Computed values

| Compound | System | Method | Remark | Core-level Ti 2p3/2 binding-energy shift (relative to the substrate's own line) [eV] |
|---|---|---|---|---|
| clean (100)-oriented TiN surface | surface Ti atom (bonded to 5 N, and to Cl of the adsorbate; 0.1 Å below the adsorbate-free surface's top heavy atom; one of 5 alike) beside intact adsorbed Si2Cl6, areal coverage of 0.86 per square nanometer | PBEsol ΔSCF on r2SCAN+rVV10 geometries | its lab check passed, but had no case like this; partly dissociated, with a bond stretched by over 18% | 0.18 |
| bare C54-phase TiSi2(001) | surface Ti atom (bonded to 7 Si, and to Ga and C of the adsorbate; level with the adsorbate-free surface's top heavy atom) beside reacted GaMe3 (split into C2H6Ga (on Si and Ti) and CH3 (on Si and Ti)), areal coverage of 0.64 per square nanometer | PBEsol ΔSCF on r2SCAN+rVV10 geometries | its lab check passed, but had no case like this; the thin slab distorts; the surface is metastable, as it has a lower form; other products may be lower | 0.58 |